DFT results

At the HSE06 hybrid DFT level, Y2SeF4 (R-3m) shows a calculated direct band gap of 4.26 eV, a calculated band gap with SOC of 4.12 eV and a calculated direct gap E$_{g}$,dir with spin-orbit coupling included of 4.12 eV. According to r2SCAN meta-GGA, MgSnF4 (P-1) has a calculated direct band gap of 4.21 eV and a calculated band gap with SOC of 4.02 eV. According to HSE06 hybrid DFT, LiMo$_{2}$O$_{3}$(PO$_{4}$)$_{2}$ (#11) has a calculated direct band gap of 1.77 eV. According to HSE06 hybrid DFT, Ba$_{3}$CeVS$_{6}$ (#167) has a calculated direct band gap of 1.52 eV. At the HSE06 hybrid DFT level, NaInI$_{4}$ (#14) shows a calculated direct band gap of 3.27 eV, a calculated band gap with SOC of 2.98 eV and a calculated direct gap E$_{g}$,dir with spin-orbit coupling included of 2.98 eV. When KTa0.5Nb0.5O3 (alloy) is measured, the band gap is 3.6 eV. At the HSE06 hybrid DFT level, K2TaNbO6 (P4mm) shows a calculated direct band gap of 3.23 eV, a calculated band gap with SOC of 3.18 eV and a calculated direct gap E$_{g}$,dir with spin-orbit coupling included of 3.22 eV. At the HSE06 hybrid DFT level, Na2GeOSe2 (Cmc21) shows a calculated direct band gap of 3.15 eV and a calculated band gap with SOC of 2.73 eV. At the HSE06 hybrid DFT level, C$_{14}$H$_{14}$N$_{8}$NiO$_{2}$ (#14) shows a calculated direct band gap of 2.89 eV. At the HSE06 hybrid DFT level, Cm$_{2}$O$_{2}$Se (#164) shows a calculated direct band gap of 2.99 eV and a calculated band gap with SOC of 2.76 eV. According to HSE06 hybrid DFT, C$_{5}$H$_{7}$N$_{3}$OS$_{2}$ (#2) has a calculated direct band gap of 3.86 eV and a calculated band gap with SOC of 3.74 eV. According to HSE06 hybrid DFT, Tl3V2Cl7 (Cmmm) has a calculated direct band gap of 2.96 eV and a calculated band gap with SOC of 2.70 eV. According to HSE06 hybrid DFT, FrCu(SO$_{4}$)$_{2}$ (#2) has a calculated direct band gap of 2.24 eV, a calculated band gap with SOC of 2.21 eV and a calculated direct gap E$_{g}$,dir with spin-orbit coupling included of 2.24 eV. According to HSE06 hybrid DFT, KH3As4O12 (P1) has a calculated direct band gap of 5.20 eV and a calculated band gap with SOC of 5.17 eV. According to HSE06 hybrid DFT, Sr$_{3}$In$_{2}$O$_{6}$ (#139) has a calculated direct band gap of 3.16 eV and a calculated band gap with SOC of 2.23 eV. At the HSE06 hybrid DFT level, C$_{16}$H$_{20}$N$_{2}$O$_{8}$ (#2) shows a calculated direct band gap of 2.84 eV and a calculated band gap with SOC of 2.66 eV. According to HSE06 hybrid DFT, Yb2ScNbO6 (Fm-3m) has a calculated direct band gap of 1.93 eV, a calculated band gap with SOC of 1.29 eV and a calculated direct gap E$_{g}$,dir with spin-orbit coupling included of 1.29 eV. At the HSE06 hybrid DFT level, Ba6Mn5OS15 (C2221) shows a calculated direct band gap of 0.59 eV. At the HSE06 hybrid DFT level, CsCaAsS$_{4}$ (#11) shows a calculated direct band gap of 3.19 eV and a calculated band gap with SOC of 3.10 eV. According to HSE06 hybrid DFT, Rb$_{3}$CePr$_{2}$S$_{6}$ (#12) (remark: 4f levels left out) has a calculated direct band gap of 2.89 eV. At the r2SCAN+U+rVV10 level, Li$_{2}$FeI$_{4}$ (#111) shows a calculated direct band gap of 2.76 eV and a calculated band gap with SOC of 2.55 eV. According to HSE06 hybrid DFT, C6H8Cl2N2O2Zn (Pc) has a calculated direct band gap of 5.84 eV and a calculated band gap with SOC of 5.84 eV. According to HSE06 hybrid DFT, Ag$_{2}$Zn$_{2}$Mo$_{3}$O$_{12}$ (#1) has a calculated direct band gap of 3.64 eV and a calculated band gap with SOC of 3.54 eV. According to HSE06 hybrid DFT, Ca$_{2}$YIrO$_{6}$ (#14) has a calculated direct band gap of 1.37 eV. According to GW (G₀W₀@r2SCAN), CaSnTe$_{2}$ (#123) has a calculated direct band gap of 0.62 eV, a Z factor at the valence band edge of 0.76, a Z factor at the conduction band edge of 0.76, a calculated band gap with SOC of 0.35 eV and a calculated direct gap E$_{g}$,dir with spin-orbit coupling included of 0.35 eV.